| crystal | case | method | remark | result |
|---|---|---|---|---|
| SiF4 adsorbed on hydroxylated hexagonal La2O3(0001), with 10.0 OH per nm² | coverage 0.83 per nm², intact | HSE06-D3//r²SCAN+rVV10 | not checked against measurements; one of several forms of this termination; the surface is metastable, as it has a lower form; a bond of the surface opens | binding energy to the surface (negative if bound) -2.51 eV |
| hexafluoroacetylacetone (enol) adsorbed on bare rutile TiO2(110) | associative (non-dissociative) adsorption at 0.87 nm⁻² | HSE06-D3//r²SCAN+rVV10 | not checked against measurements; depends on the slab's thickness; at best metastable, as a reacted form is lower in r2SCAN+rVV10 | binding energy to the surface (negative if bound) -1.75 eV |
| InMe3 adsorbed on TiN(111), with a full layer of O in the places of the next N, and H on one O in three | coverage 1.08 per nm², intact | vdW-DF2 | not checked against measurements; an idealized termination | binding energy to the surface (negative if bound) -0.93 eV |
| OH on the bare copper (100) surface | associative (non-dissociative) adsorption at 0.99 nm⁻² | RPA@PBEsol//r²SCAN+rVV10 | - | binding energy to the surface (negative if bound) -3.09 eV |
| bis(N,N'-diisopropylacetamidinato)cobalt adsorbed on hydroxylated α-Al2O3(0001), with 15.3 bridging OH per nm² | associative (non-dissociative) adsorption at 0.73 nm⁻² | ωB97M-V//r²SCAN+rVV10 | not checked against measurements | binding energy to the surface (negative if bound) -1.41 eV |
| Mo(CO)6 adsorbed on Mo(321) | - | rev-vdW-DF2 | this method missed its lab check; some starts fell apart, so it may be short-lived | ΔE_ads (negative for stable adsorption) -5.35 eV; formation energy taking Mo(s), CH4(g), H2O(g) and H2(g) as the reference states 6.08 eV |
| I2 surface species on an MoSi2(112) slab (tetragonal, Si-terminated) | - | r²SCAN+rVV10//rev-vdW-DF2 | the same calculation in rev-vdW-DF2 missed its lab check | ΔE_ads (negative for stable adsorption) -1.38 eV; formation energy referenced to gas-phase HI and H2 -1.29 eV |
| Pt(MeCp)Me3 adsorbed on hydroxylated monoclinic HfO2(-111), with 2.3 terminal OH, 2.3 bridging OH and 2.3 H2O per nm² | coverage 0.76 per nm², intact | HSE06-D3//r²SCAN+rVV10 | not checked against measurements | binding energy to the surface (negative if bound) -0.93 eV |
| HfCp2Cl2 adsorbed on α-cristobalite SiO2(101) with 2.4 OSiMe3 and 2.4 OH per nm² | associative (non-dissociative) adsorption at 0.61 nm⁻² | ωB97M-V//r²SCAN+rVV10 | not checked against measurements; distant slab atoms move, so it may depend on the cell's size; one of several forms of this termination | binding energy to the surface (negative if bound) -0.75 eV |
| OH adsorbed on bare Si(100), with buckled dimers (p(2×2)) | coverage 0.85 per nm², intact | ωB97M-V//r²SCAN+rVV10 | the same calculation in r2SCAN+rVV10 missed its lab check | binding energy to the surface (negative if bound) -4.49 eV |
| RuO2* on C-precovered Ru(0001), 3.9 C nm⁻² | surface cell area 1.02 nm² | r²SCAN+rVV10//rev-vdW-DF2 | the same calculation in rev-vdW-DF2 missed its lab check on clean surfaces; the search may have missed a lower arrangement of the layer | ΔE_ads (negative for stable adsorption) -4.98 eV; adsorption energy difference from the bare surface (positive if weaker) 0.53 eV |
| HCl adsorbed on bare Ge(100), with buckled dimers (p(2×2)) | coverage 0.78 per nm², intact | rev-vdW-DF2//r²SCAN+rVV10 | the same calculation in r2SCAN+rVV10 missed its lab check; at best metastable, as a reacted form is lower in r2SCAN+rVV10 | binding energy to the surface (negative if bound) -0.33 eV |
| adsorbed MoOCl4 on the hydroxylated (-111) surface of monoclinic ZrO2, with 4.5 bridging OH groups per nm² | associative (non-dissociative) adsorption at 0.75 nm⁻² | RPA+rSE@PBEsol//r²SCAN+rVV10 | not checked against measurements; a bond of the surface opens | binding energy to the surface (negative if bound) -2.39 eV |
| Al(CH3O)Cl2 adspecies on the Al termination of Al3Ta(110) | - | r²SCAN+rVV10//rev-vdW-DF2 | the same calculation in rev-vdW-DF2 missed its lab check | ΔE_ads (negative for stable adsorption) -3.02 eV; formation energy (reference states: Al(s), CH4(g), H2O(g), HCl(g), H2(g)) -4.63 eV |
| CH3CH(CH3)OH adsorbed on Al-terminated Al3Ti(110) | - | r²SCAN+rVV10//rev-vdW-DF2 | the same calculation in rev-vdW-DF2 missed its lab check | ΔE_ads (negative for stable adsorption) -0.92 eV; ΔE_f (vs. CH4(g), H2O(g), H2(g)) 1.45 eV |
| Al(CH3)2Cl adspecies on the Al termination of RuAl(100) | - | r²SCAN+rVV10//rev-vdW-DF2 | the same calculation in rev-vdW-DF2 missed its lab check | ΔE_ads (negative for stable adsorption) -1.95 eV; formation energy taking Al(s), CH4(g), HCl(g) and H2(g) as the reference states -1.73 eV |
| Cu(hfac)(cod) adsorbed on Al-terminated θ-CuAl2(001) | cod: 1,5-cyclooctadiene, hfac: hexafluoroacetylacetonate | RPBE//rev-vdW-DF2 | the same calculation in rev-vdW-DF2 missed its lab check; a bond is so stretched that an adsorbate may be little more than its pieces; some starts fell apart, so it may be short-lived | ΔE_ads (negative for stable adsorption) -0.78 eV; formation energy (reference states: Cu(s), CH4(g), H2O(g), HF(g), H2(g)) 20.11 eV |
| HfCl4 on mixed Cl/NH-terminated β-Si3N4(0001), 6.0 Cl and 6.0 NH per nm² | associative (non-dissociative) adsorption at 0.67 nm⁻² | HSE06-D3//r²SCAN+rVV10 | not checked against measurements | binding energy to the surface (negative if bound) -0.46 eV |
| Al(C2H5)3 on Cp-covered NiAl(110) (mixed Al/Ni termination, initially 1.8 Cp ligands per nm²) | surface cell area 1.64 nm² | r²SCAN+rVV10//rev-vdW-DF2 | the same calculation in rev-vdW-DF2 missed its lab check on clean surfaces | ΔE_ads (negative for stable adsorption) -1.34 eV |
| SiH2I2 adsorbed on Si-terminated MnP-type RhSi(011) (axes b < a < c) precovered with 1.9 acac per nm² | 1.58 nm² cell, acac: acetylacetonate | rev-vdW-DF2 | this method missed its lab check on clean surfaces; an adsorbed state may be short-lived; it may split as it lands | ΔE_ads (negative for stable adsorption) -0.90 eV |
| Sn(NMe2)4 adsorbed on 4H-SiC(0001), with one OH on each top Si atom | associative (non-dissociative) adsorption at 1.02 nm⁻² | rev-vdW-DF2//r²SCAN+rVV10 | not checked against measurements; an idealized termination | binding energy to the surface (negative if bound) -0.76 eV |
| H2S adsorbed on AlN(10-10), with one F on each top Al and one H on each top N | coverage 1.08 per nm², intact | r²SCAN+rVV10 | not checked against measurements | binding energy to the surface (negative if bound) -0.47 eV |
| NH3 on clean GaN(10-10) | associative (non-dissociative) adsorption at 1.01 nm⁻² | RPA@PBEsol//r²SCAN+rVV10 | not checked against measurements | binding energy to the surface (negative if bound) -1.47 eV |
| HF adsorbed on Ir(211) | - | RPBE//rev-vdW-DF2 | the same calculation in rev-vdW-DF2 missed its lab check | ΔE_ads (negative for stable adsorption) -0.02 eV |